TPSS gives MgAl2GeN4 in I-42m, #121 (remark: doubtful) a hole effective mass (harmonic mean over directions) of 0.693 m0.

GGA-PBEsol gives BeZn4Se5 in R3m a hole effective mass (harmonic mean over directions) of 0.271 m0, a Hill shear modulus of 31.27 GPa, a polycrystalline Young's modulus (Hill) of 81.25 GPa, an elastic modulus C11 of 113.5 GPa and an elastic modulus C12 of 45.79 GPa.